First-principles data

* tetragonal IrMgSr (No. 129): r2SCAN+rVV10 density 7.32 g/cm3, ΔE vs. competing phases 66 meV atom⁻¹, E_coh per atom 4.01 eV per atom, density of states at the Fermi level 0.57 per eV per atom